Simulation summary

r2SCAN run on Mn at a Si site of the [001] Σ5 (310) symmetric tilt grain boundary in C1 (CaF2-type) CoSi₂, in the boundary plane on an Si site, 1 solute per 0.89 nm² (remark: not checked against measurements) finished: E_seg vs. substitutional solute in bulk CoSi₂ (E_seg < 0: segregation favored) = -0.99 eV
r2SCAN run on W-for-Si substitution at the Si-terminated CoSi₂(111)/N-terminated TaN(0001) (WC-type) CSL interface, solute on the most compressed Si site, one per 0.86 nm², 7:12 cell match, 10.9° rotation, TaN strain -2.2% and -2.2% (remark: not checked against measurements; an idealized interface, with no sites tried inside the TaN; a lower structure may exist; the clean interface may be only metastable) finished: E_seg vs. substitutional solute in bulk CoSi₂ (E_seg < 0: segregation favored) = -0.84 eV
PBEsol run on Ru substituted on the Co sublattice at the Si-terminated CoSi₂(111) ‖ Si-terminated 3C-SiC(111) coincidence interface, A = 1.10 nm² per solute, coincidence lattice of 9:13 surface meshes, azimuthal rotation 13.9°, SiC strained by 1.5% and 1.5% (remark: not checked against measurements; an idealized interface, with no sites tried inside the SiC) finished: minimum segregation energy over all sites, relative to a substitutional site in bulk CoSi₂ (negative if bound) = -0.73 eV
RPBE run on substitution of Si by Sn at the coincidence interface formed by the Si-terminated (111) surface of CoSi₂ and the (0001) surface of β-Si₃N₄, A = 0.49 nm² per solute, coincidence lattice of 4:1 surface meshes, azimuthal rotation 0°, Si₃N₄ strained by -1.2% and -1.2% (remark: not checked against measurements; an idealized interface, with no sites tried inside the Si3N4; depends on the coverage, as the cell is narrow) finished: minimum segregation energy over all sites, relative to a substitutional site in bulk CoSi₂ (negative if bound) = -0.14 eV